AlN<sub>2</sub>Y (P-6m2) was studied in PBE, where its CBM effective mass equals 0.16 m_0.
Within PBE, ClCsGeI<sub>2</sub> (Pmmm) is found to have a CBM effective mass of 0.79 m_0.
Li7NbO6 (R3) (+3% biaxial strain in the (10-10) plane) was studied in PBEsol (remark: doubtful), where its CBM effective mass equals 2.60 m_0.
ordered In<sub>0.375</sub>Al<sub>0.625</sub>N (P3m1) (under +0.75% shear between [1-100] and [0001]) was studied in PBEsol, where its CBM effective mass equals 0.19 m_0.
Within LDA, ordered Mg<sub>0.5</sub>Zn<sub>0.5</sub>O (R-3m) (+1.2% uniaxial strain parallel to [0001]) is found to have a CBM effective mass of 0.26 m_0.
ordered Mg<sub>0.2</sub>Cd<sub>0.2</sub>Zn<sub>0.6</sub>S (R3m) was studied in PW91, where its CBM effective mass equals 0.17 m_0.
Within PBEsol, ordered Ge<sub>1.5</sub>Si<sub>1.5</sub>N<sub>4</sub> (R-3m) is found to have a CBM effective mass of 0.33 m_0.
Ga4SeS3 (Pm) was studied in PBE (remark: doubtful: it relaxed to a cell whose proportions differ from the given one's by over 8%), where its CBM effective mass equals 0.41 m_0.
Within r2SCAN, Be<sub>3</sub>O<sub>4</sub>Zn (Amm2) (+2.25% uniaxial strain parallel to [010]) is found to have a CBM effective mass of 0.47 m_0.
Within BLYP, HfO<sub>8</sub>Si<sub>2</sub>W (Imm2) (remark: doubtful: the gap is so narrow that the bands may be inverted) is found to have a CBM effective mass of 1.80 m_0.
LaYSc2O6 (P4/mmm) was studied in revPBE, where its CBM effective mass equals 0.62 m_0.
Within PBEsol, Al<sub>2</sub>BO<sub>6</sub>Y (R32) is found to have a CBM effective mass of 0.46 m_0.
defect chalcopyrite Ga<sub>2</sub>Se<sub>4</sub>Zn was studied in SCAN, where its CBM effective mass equals 0.16 m_0.
Within PBE, GeMg<sub>2</sub>O<sub>6</sub>Ti (R3) (lattice parameters set to Mg<sub>2</sub>SnGeO<sub>6</sub> values) is found to have a CBM effective mass of 1.24 m_0.
Within RPBE, GeMgN<sub>2</sub> (P2<sub>1</sub>/c) ((010) plane strained biaxially by +2%, remaining dimensions unchanged) is found to have a CBM effective mass of 0.22 m_0.
ordered Ge<sub>0.25</sub>Si<sub>0.75</sub>O<sub>2</sub> (C2) was studied in LAK, where its CBM effective mass equals 0.53 m_0.